LAK run on B4 Nb3 (#71) (remark: not checked against measurements) finished: ballistic-limit conductance per cross-sectional area, current crossing the (001) plane = 0.613 ×10¹⁵ S/m², ballistic-limit conductance per cross-sectional area, current crossing the (100) plane = 0.804 ×10¹⁵ S/m², ballistic-limit conductance per cross-sectional area, current crossing the (010) plane = 0.711 ×10¹⁵ S/m², ballistic-limit conductance per cross-sectional area, current crossing the (110) plane = 0.721 ×10¹⁵ S/m², ballistic-limit conductance per cross-sectional area, current crossing the (101) plane = 0.797 ×10¹⁵ S/m², ballistic-limit conductance per cross-sectional area, current crossing the (011) plane = 0.706 ×10¹⁵ S/m²
LAK run on Ir1 Ta1 (#51) (remark: not checked against measurements; the lattice has imaginary phonons at 295 K in one or more functionals) finished: ballistic-limit conductance per cross-sectional area, current crossing the (111) plane = 0.962 ×10¹⁵ S/m², average Sharvin conductance per unit area over all plane orientations = 0.838 ×10¹⁵ S/m²
TASK run on Ca1 In4 Ni1 (#63) (remark: not checked against measurements) finished: ballistic-limit conductance per cross-sectional area, current crossing the (001) plane = 0.443 ×10¹⁵ S/m², ballistic-limit conductance per cross-sectional area, current crossing the (100) plane = 0.540 ×10¹⁵ S/m², ballistic-limit conductance per cross-sectional area, current crossing the (010) plane = 0.376 ×10¹⁵ S/m², ballistic-limit conductance per cross-sectional area, current crossing the (110) plane = 0.534 ×10¹⁵ S/m², ballistic-limit conductance per cross-sectional area, current crossing the (101) plane = 0.515 ×10¹⁵ S/m², ballistic-limit conductance per cross-sectional area, current crossing the (011) plane = 0.449 ×10¹⁵ S/m²
r2SCAN with spin–orbit coupling run on Ni3 Sn4 (#12) (remark: not checked against measurements) finished: ballistic-limit conductance per cross-sectional area, current crossing the (111) plane = 0.565 ×10¹⁵ S/m², average Sharvin conductance per unit area over all plane orientations = 0.524 ×10¹⁵ S/m²